crystal; case; functional; remark; quadrupole coupling eQVzz/h of ⁷³Ge [MHz]; net spin on the atom (in its Voronoi cell) [electrons]
rutile GeO2; H at an interstitial site adjacent to As substituting for Ge, charge +1, spin 1/2, about C1 symmetry, nucleus: Ge with 6 O at 1.85 to 1.91 Å, 3.41 Å from the atom with the most spin; PBEsol on HSE06 geometries; this charge is never the stable one; 15.3; 0.007